Computed values

clean GaN(10-10) surface, As atom (bonded to 3 H, and to Ga of the surface) of intact adsorbed AsH3, coverage 1.01 per nm² | PBEsol ΔSCF on r2SCAN+rVV10 geometries (remark: its lab check passed, but had no case like this; its calibration, in a metal, may not carry over) | core-level As 3d5/2 binding energy (from the vacuum level of the adsorbate-free surface, calibrated to one measured line) 48.42 eV
O_i point defect near the interface of a-HfO2 on a-In2O3, 1.0 Å into the amorphous In2O3 from interface 1, bonded to 1 Hf + 2 In at charge +2, bonded to 2 Hf + 2 In at charge -2 | hybrid DFT (HSE06) (remark: one site in one model) | net spin moment (charge state +1) 1 μB | length of the O atom's shortest bond, to O (charge state +1) 1.308 Å | intrinsic atomic orbital (IAO) charge of the O atom (charge state +1) -0.27 e | largest Hirshfeld spin of one atom, on O (charge state +1) 0.57 μB